DFT results

With DFT-PBEsol, we obtain for Sc5NO5 in C2/m a bulk modulus B0 of 180 GPa.

Calculations on CsRbMgFeH6 in P3m1 with SG4 yield a bulk modulus B0 of 21 GPa.

Calculations on Y4BSe2S in Cmmm with PET-OMat-S (machine-learned potential) yield a bulk modulus B0 of 76 GPa.

With DFT-r2SCAN, we obtain for RbCsH2BrCl3 in C2 a bulk modulus B0 of 13 GPa.